{"compound": "Cs2GeF2Cl4(100) slab", "space_group": "I4/mmm", "system": "t_film = 10.5 Å", "method": "DFT-PBEsol", "ionization potential [eV]": 6.64}
{"compound": "ZrNb2Mo2(001) slab", "space_group": "Cmcm", "system": "t_film = 7.0 Å", "method": "DFT-HSE06", "work function [eV]": 4.71}
{"compound": "In3Al2N2P3", "space_group": "Imm2", "system": "(010) surface, 3.8 Å film", "method": "TASK", "theoretical smallest direct gap [eV]": 1.412}
{"compound": "stannite CZTSe", "method": "LC-ωPBE", "theoretical widest gap near the Fermi level [eV]": 5.389, "theoretical gap between filled and empty levels [eV]": 5.389, "lab value": "Cu2ZnSnSe4 (kesterite): band gap 1.0 eV (direct)"}
{"compound": "ScHfZr2", "space_group": "P4/mmm", "system": "neutral zirconium on the hafnium site (ZrHf), 32-atom supercell", "method": "DFT-r2SCAN", "density of states within about 0.4 eV of the Fermi level [states/eV per atom]": 1.357}
{"compound": "InGa7Se4S4", "space_group": "Pm", "system": "arsenic dopant on a selenium site (AsSe) (site 3 of 4), 1 in every 8 substituted", "method": "r2SCAN+D3(BJ)", "lattice constant a [Å]": 6.452, "lattice constant b [Å]": 3.725, "lattice constant c [Å]": 15.57, "mean distance from the doped site to its 3 nearest neighbours [Å]": 2.394, "change in volume per atom [%]": -1.248}
{"compound": "In5Ga2Te5Se2", "space_group": "P1", "system": "neutral missing selenium atom (VSe) (next to 6 In), 42-atom supercell", "method": "DFT-PBEsol", "density of states within about 0.4 eV of the Fermi level [states/eV per atom]": 0.381}
{"compound": "AuSn2", "space_group": "C2/c", "method": "DFT-r2SCAN", "formation energy [eV/atom]": -0.02, "lab value": "AuSn2 (Pbca): formation enthalpy -10.14 kcal/mol (298.15 K)"}